Calculated properties

| Crystal | Symmetry | Method | Electron band mass [mₑ] |
|---|---|---|---|
| ZnMg2O3 | P3m1, No. 156 | PBEsol | 0.29 |